Simulation summary

Crystal; Space group; Method; Result
dolomite-type BaTi(BO₃)₂; -; DFT-HSE06; "theoretical minimum direct band gap 4.37 eV; mass density 4.16 g/cm^3; signed distance to the hull of all other phases (positive above) -8 meV per atom"
tetragonal Hf₅Ni₈Ir₂Pt₅; #123; DFT-r2SCAN; E_f -0.77 eV/atom
tetragonal Os₃Ge₄As₃; #107; DFT-r2SCAN; net spin moment 0.00 μB per atom
monoclinic SrMgP₂Se₆; #7; r2SCAN+rVV10; net spin moment 0.00 μB per atom